Simulation summary

Co3Au3Sn2 (space group Pmm2) (in the unit cell of Co3Cu3Sn2) was studied in PBEsol, where its theoretical band gap equals 0.00 eV.